DFT results

crystal & space group & system & functional & remark & result \\
\hline
clean Co(0001) single-crystal surface & - & ordered monolayer of the phosphonic acid C11H25O3P (R-PO(OH)2 → RPO3H* + ½ H2, R = undecyl), surface density 3.81 molecules per nm², 1 in each cell & optB88-vdW on rev-vdW-DF2 geometries & not checked against measurements; noisy by about 0.05 eV & work function of the uncoated surface 5.23 eV \\
W5Si3 & I4/mcm & interstitial W & DFT (PBEsol) & the same calculation in r2SCAN missed its lab check on diffusion in compounds; its lowest form is W on Si's site plus Si interstitial; a lower path may exist & migration barrier (in the basal plane) 1.93 eV; activation energy of diffusion, formation plus migration (in the basal plane, stoichiometric crystal at 300 °C) 7.05 eV; migration barrier counted from the lowest metastable state on its path (in the basal plane) 1.76 eV; saddle-point energy relative to the unreconstructed defect (in the basal plane) 1.14 eV; migration barrier (along c) 2.33 eV; activation energy of diffusion, formation plus migration (along c, stoichiometric crystal at 300 °C) 7.45 eV \\
bond scission of adsorbed W(CH₂)(CH₃)₅ that gives W(CH₃)₅* and CH₂* on Si-terminated WSi₂(112) with the tetragonal crystal structure & - & - & RPBE//rev-vdW-DF2 & this method puts whole depositions too far uphill; the surface itself rearranges & reaction energy (each species adsorbed separately) 0.17 eV \\
AlMe2(OiPr) adsorbed on bare NiSi(010), in the setting Pnma, whose b is the shortest axis & - & 0.44 intact molecules per nm² & rev-vdW-DF2 & the thin slab distorts; the surface is metastable, as it has a lower form; at best metastable, as a reacted form is lower in r2SCAN+rVV10 & shortest bond from adsorbate Al to surface Ni 2.43 Å \\
YBi2Cu2O4Se2 & I4/mmm & r2SCAN structure & r2SCAN with spin–orbit coupling + Boltzmann transport with a constant mean free path & the same calculation in r2SCAN missed its lab check; so anisotropic that a polycrystal's value can lie far from the mean; numerically unsure, as it hardly conducts in one direction & ordinary weak-field Hall coefficient at 295 K (negative if electron-like) (field along a) -6.11 ×10⁻¹⁰ m³/C; ordinary weak-field Hall coefficient at 295 K (negative if electron-like) (field along c) 9.94 ×10⁻¹⁰ m³/C; ordinary weak-field Hall coefficient at 295 K (negative if electron-like) (averaged over directions) -0.761 ×10⁻¹⁰ m³/C \\
Mg-doped, O-deficient tetragonal ZrO₂ (P42/nmc) with Mg on 3.12% of cation sites and compensating vacancies on 1.56% of O sites & - & fully relaxed Zr₃₁MgO₆₃ supercell, one special quasi-random structure & r2SCAN+rVV10 & - & volume per cation site 33.44 Å³ \\
EtOH adsorbed on dried amorphous SiO2, with strained, exposed Si and 1.4 free OH per nm² & - & 0.69 intact molecules per nm² & r2SCAN+rVV10 & one small patch, and a learned potential made the glass; the surface is metastable, as it has a lower form & deformation energy of the surface 0.85 eV; deformation energy of the adsorbate 0.09 eV; interaction energy of the deformed adsorbate and surface -2.41 eV; nonlocal dispersion term of the adsorption energy -0.24 eV \\
Mo(NH₂)(CO)₂* → Mo(NH)(CO)₂* + H* on the Mo/N-terminated β-Mo₂N(001) surface & - & - & optB88-vdW//rev-vdW-DF2 & the same calculation in rev-vdW-DF2 missed its lab check; the surface itself rearranges & activation barrier from the adsorbed reactant 1.95 eV \\
monoclinic InGaZnO₄ & P2/m & complex formed by silicon substituting for gallium and silicon substituting for gallium (Si_Ga–Si_Ga), Ga and Zn ordered in rows, charge +2, Ci but nearly C2h symmetry, atom: the other of the defect's two Si, with 4 O as neighbours & DFT (r2SCAN) & - & on-site force constant (stiffest axis, with all other atoms held) 46.1 eV/Å²; on-site force constant (middle axis, with all other atoms held) 41.3 eV/Å²; on-site force constant (softest axis, with all other atoms held) 33.9 eV/Å² \\
gas-phase dissociative ionization e⁻ + BCl2(OiPr) → BCl(OiPr)⁺ + Cl + 2 e⁻ & - & - & CCSD(T)//ωB97X-D3(BJ) & not checked against measurements & thermochemical threshold energy at 0 K 11.42 eV \\
Hf₀.₅Zr₀.₅O₂:Er (Pca2₁, 12.5% cation-site substitution, 3.12% of O sites vacant for charge balance) & - & fully relaxed, one Hf₁₄Zr₁₄Er₄O₆₂ special quasirandom structure (SQS), single-domain, x_1 along the long axis and x_3 along P, with P referenced to fluorite & hybrid DFT (HSE06) & not checked against measurements & piezoelectric constant e31 -0.17 C/m²; piezoelectric constant e32 -0.99 C/m²; piezoelectric constant e15 0.16 C/m²; piezoelectric constant e24 0.66 C/m² \\
uncovered (0001) face of ruthenium & - & surface Ru atom (bonded to H and 9 Ru; level with the adsorbate-free surface's top heavy atom; one of 2 alike) beside the adsorbed product of the step Me* → CH2* + H* (earlier: Me is adsorbed alone), adsorbed at a surface density of 0.99 × 10¹⁴ per cm² & r2SCAN+rVV10 & the product may have lower forms & bond length Ru-H 1.92 Å; shortest bond length Ru-Ru 2.58 Å; longest bond length Ru-Ru 2.72 Å \\